{"formula": "MgLa2Y", "sg": "I-4m2", "case": "Va_La⁰ (site 1 of 2), 36-atom cell, from the pure elements", "xc": "PBEsol", "ΔE_f [eV]": 1.54}
{"formula": "MgZrAl(10-10)", "sg": "P-62m", "case": "20.4 Å film", "xc": "WC", "DOS near E_F (about ±0.2 eV) [states/eV per atom]": 0.720}
{"formula": "HfZr2", "sg": "P6/mmm", "xc": "PET-OMAD-S (machine-learned potential)", "cell volume per atom [Å3/atom]": 21.9}
{"formula": "RhPt2Bi4", "case": "(001)-oriented slab, about 12 Å thick (on the ordered crystal's own axes), with As for the outermost Bi", "xc": "HISS+SOC", "DOS near E_F (about ±0.2 eV) [states/eV per atom]": 0.393}